Calculated properties

formula; space group; system; functional; remark; result; experiment
NbWC2; P6_3/mmc; -; r2SCAN meta-GGA; -; volume 10.8 Å³/atom; -
Ta2B2C; R-3m; -; r2SCAN meta-GGA; -; bulk modulus 328 GPa; -
LiTlAgInS4; I-4; -; r2SCAN+rVV10; -; net magnetic moment 0.00 μB/atom; -
CaLa23V7BO48; Pm; -; HSE06 hybrid DFT; -; theoretical band gap 2.16 eV; -
MgSi2O5; Pbcn; (001) surface plane; r2SCAN meta-GGA; may be polar; surface energy 3.66 J/m2; -
Lu12AuTa3O28; P-1; -; r2SCANh; -; formation energy -3.42 eV/atom; -
Rb4HfO2(O2)2; P2_12_12; -; HSEsol; -; volume 19.1 Å³/atom; -
Cu8RuV7O32; Cmm2; -; r2SCAN+U+rVV10; -; "density 4.79 g/cm³; energy above competing phases 125 meV/atom"; -
SnI2 (tin diiodide); P-3m1; -; HSE06+D3; -; theoretical band gap 2.18 eV; SnI2 (C2/m): band gap = 2.4 eV
Tb2Fe2NiSi5; Ibam; -; r2SCAN meta-GGA; -; "density 6.95 g/cm³; energy above competing phases 52 meV/atom; states at Fermi level 0.38 per eV per atom"; -
Rb3NbTeS3; F-43m; -; r2SCAN+rVV10; -; "density 3.45 g/cm³; energy above competing phases 75 meV/atom; cohesive energy 3.91 eV/atom"; -
Be13Al2Si13P28; P1; (010) surface; r2SCAN meta-GGA; -; surface energy 1.33 J/m2; -